DFT results

| formula | space group | system | functional | static dielectric constant ε<sub>s</sub> (AMSET input) | effective phonon energy for polar optical scattering [meV] |
|---|---|---|---|---|---|
| tetragonal Be<sub>2</sub>GeO<sub>4</sub> | I-42d, no. 122 | temperature: 900, bands: hse06, carriers: electrons, doping: 19 | phonons at Γ and the response to a field (r2SCAN) | 8.0 | 92 |
| sulvanite Cu3NbS4 | P-43m | temperature: 600, bands: hse06, carriers: electrons, doping: 21 | phonons at Γ and the response to a field (r2SCAN+rVV10) | 6.6 | 52 |
| beta-tellurium trioxide | - | temperature: 300, bands: hse06, carriers: holes, doping: 19 | phonons at Γ and the response to a field (r2SCAN) | 12.7 | 62 |
| MgIBr | P3m1 | temperature: 300, carriers: holes, doping: 19 | phonons at Γ and the response to a field (r2SCAN+rVV10) | 6.7 | 34 |
| orthorhombic germanium diphosphide (GeP<sub>2</sub>) | Pbam, no. 55 | temperature: 300, bands: hse06, carriers: holes, doping: 19 | phonons at Γ and the response to a field (r2SCAN) | 9.3 | 35 |
| NaScS2 | Fd-3m | temperature: 300, bands: hse06, carriers: holes, doping: 19 | phonons at Γ and the response to a field (r2SCAN) | 15.7 | 44 |
| MgZnTe2 | I-42d | temperature: 300, carriers: electrons, doping: 19 | phonons at Γ and the response to a field (r2SCAN+rVV10) | 8.7 | 29 |
| tetragonal CuZn<sub>2</sub>GaS<sub>4</sub> | I-4, no. 82 | temperature: 300, bands: hse06, carriers: holes, doping: 19 | phonons at Γ and the response to a field (r2SCAN) | 9.0 | 40 |
| tetragonal Li<sub>4</sub>AgCl<sub>5</sub> | I4/mmm, no. 139 | temperature: 300, carriers: holes, doping: 19 | phonons at Γ and the response to a field (r2SCAN+rVV10) | 17.7 | 36 |
| trigonal Li<sub>2</sub>CoRhS<sub>4</sub> | P-3m1, no. 164 | temperature: 300, bands: hse06, carriers: holes, doping: 19 | phonons at Γ and the response to a field (r2SCAN) | 16.6 | 43 |
| trigonal Y<sub>2</sub>CI<sub>2</sub> | P-3m1, no. 164 | temperature: 300, bands: hse06, carriers: electrons, doping: 19 | phonons at Γ and the response to a field (r2SCAN+rVV10) | 27.9 | 41 |
| rhombohedral Li<sub>6</sub>MgO<sub>4</sub> | R-3m, no. 166 | temperature: 300, bands: hse06, carriers: holes, doping: 19 | phonons at Γ and the response to a field (r2SCAN) | 8.0 | 83 |
| LuHI2 | R3m | temperature: 300, carriers: holes, doping: 19 | phonons at Γ and the response to a field (r2SCAN+D4) | 8.0 | 27 |
| Pd<sub>2</sub>ICl<sub>3</sub> | P1 | temperature: 300, bands: hse06, carriers: holes, doping: 19 | phonons at Γ and the response to a field (r2SCAN+rVV10) | 7.5 | 23 |
| trigonal HoCuS<sub>2</sub> | P3m1, no. 156 | temperature: 300, carriers: holes, doping: 19 | phonons at Γ and the response to a field (PBEsol) | 15.4 | 32 |
| CsCu3O2 | P-3m1 | temperature: 300, bands: hse06, carriers: holes, doping: 19 | phonons at Γ and the response to a field (r2SCAN) | 8.0 | 10 |
| trigonal samarium oxysulfide (Sm<sub>2</sub>O<sub>2</sub>S) | P-3m1, no. 164 | - | phonons at Γ and the response to a field (PBEsol) | 13.8 | 54 |
| Pt2TeBr2 | I-4m2 | temperature: 300, carriers: electrons, doping: 19 | phonons at Γ and the response to a field (r2SCAN+D4) | 10.4 | 11 |
| rhombohedral Cs<sub>3</sub>Au<sub>3</sub>Sb<sub>2</sub> | R-3m, no. 166 | temperature: 600, carriers: holes, doping: 19 | phonons at Γ and the response to a field (r2SCAN+rVV10) | 13.2 | 7 |
| cubic strontium hydride (SrH<sub>2</sub>) | Fm-3m, no. 225 | temperature: 300, carriers: holes, doping: 19 | phonons at Γ and the response to a field (r2SCAN+rVV10) | 8.5 | 126 |
| orthorhombic tin diselenide (SnSe<sub>2</sub>) | Pmc2<sub>1</sub>, no. 26 | temperature: 300, bands: hse06, carriers: electrons, doping: 19 | phonons at Γ and the response to a field (r2SCAN+rVV10) | 10.9 | 13 |
| hexagonal YHSe | P-6m2, no. 187 | - | phonons at Γ and the response to a field (r2SCAN) | 13.8 | 40 |
| orthorhombic CuAlSeS | I2<sub>1</sub>2<sub>1</sub>2<sub>1</sub>, no. 24 | temperature: 300, bands: hse06, carriers: holes, doping: 19 | phonons at Γ and the response to a field (r2SCAN) | 8.4 | 45 |
| monoclinic Ga<sub>2</sub>Al<sub>4</sub>O<sub>9</sub> | C2/c, no. 15 | temperature: 300, bands: hse06, carriers: holes, doping: 19 | phonons at Γ and the response to a field (r2SCAN) | 11.4 | 89 |